DFT results

Compound	Symmetry	Case	Method	Result
Pt4AuZn3	I4/mmm	-	r2SCAN	D(E) averaged from about 0.2 eV below to about 0.2 eV above EF 0.285 states/eV per atom
Pb3Be3S2Se4	Cm	+1.5% axial strain along [010] at fixed cross-section	HSE06	calculated VBM–CBM gap 1.70 eV
rutile SnO2	P42/mnm	-	LAK	energy difference ΔE with respect to the Fd-3m phase -302.0 meV atom⁻¹
MgCoPt2B	P4/mmm	using the MgCoNi2B cell parameters	r2SCAN	calculated VBM–CBM gap 0.00 eV
IrGe	Pnma	-	MVS	D(E) averaged from about 0.2 eV below to about 0.2 eV above EF 0.494 states/eV per atom
EuNiGa6	P4/mmm	-	r2SCAN	net magnetic moment μ 0.86 μB per atom
As4Se2S3	C2/c	-	r2SCAN+D3(BJ)	ΔHf -0.09 eV/atom
Cu2HfTe3	C2/m	-	SevenNet-0 (machine-learned potential)	ΔHf -0.49 eV/atom
HfNiAgAl	F-43m	-	WC	calculated VBM–CBM gap 0.00 eV
V6MoRu	P4/mmm	-	MS-PBEl	D(E) averaged from about 0.2 eV below to about 0.2 eV above EF 0.971 states/eV per atom
Co4PtRh3	R3m	external pressure of 5 GPa	PBEsol	D(E) averaged from about 0.2 eV below to about 0.2 eV above EF 1.240 states/eV per atom; spin polarisation of the electronic states near the Fermi level -16.83 %; maximum local spin moment 1.783 Bohr magnetons
SrPtAu4	P-6m2	-	TM	volume 20.3 Å3/atom
Ca2AsI	P3m1	-	PBEsol	ρ 3.512 g/cm^3; mean distance to the closest neighbouring atom 2.947 angstrom; lattice parameter along the a axis 4.393 angstrom; unit cell dimension c 7.980 angstrom; average distance from the As site to its 6 nearest neighbors 2.907 angstrom
TbPt4Au	F-43m	-	PBEsol	net magnetic moment μ 1.05 μB per atom
Sr2YO3	P-3m1	P-3m1 order with 17% unlike pairs	HISS+SOC	calculated VBM–CBM gap 0.00 eV
Ti2VS4Te2	P3m1	using the W2VS4Te2 cell parameters	HSE06+D3(BJ)	maximum local spin moment 1.062 Bohr magnetons
CaInSn	P6_3/mmc	external pressure of 1 GPa	r2SCAN	lattice parameter along the a axis 5.141 angstrom; unit cell dimension c 6.907 angstrom; ρ 5.748 g/cm^3; mean distance to the closest neighbouring atom 3.123 angstrom; shortest Sn–neighbor distance in the first coordination shell 2.968 angstrom; first-shell Sn bond distance (max.) 3.454 angstrom
H8TiP2F6	P-3m1	-	HSE06+D3	calculated direct band gap 7.176 eV
cesium hydride (CsH)	Fm-3m	using the RbH cell parameters	PBEsol+D3(BJ)	Poisson's ratio (Voigt–Reuss–Hill average) 0.283; longitudinal wave speed cL in a polycrystal 2.731 km s⁻¹; transverse sound velocity vt of the polycrystalline aggregate 1.503 km s⁻¹; Debye temperature (elastic) 172.3 K
Y3Zn2Ga	P-3m1	-	HSE06	lowest q = 0 optical phonon frequency ν_opt (minus sign if imaginary) 88.76 cm^-1
D019 Co3Pt	-	parallel spin alignment	WC	volume 11.8 Å3/atom
MgY2SiN4	I-42m	-	PBEsol	lowest q = 0 optical phonon frequency ν_opt (minus sign if imaginary) 166.7 cm^-1; average high-frequency dielectric constant 6.215; isotropically averaged refractive index n(λ → ∞) 2.493; optical anisotropy Δn (ne − no) 0.073
LaPtSn	F-43m	-	r2SCAN+SOC	D(E) averaged from about 0.2 eV below to about 0.2 eV above EF 1.730 states/eV per atom
V2Pt3	Immm	external pressure of 1.5 GPa	BEEF-vdW	D(E) averaged from about 0.2 eV below to about 0.2 eV above EF 0.896 states/eV per atom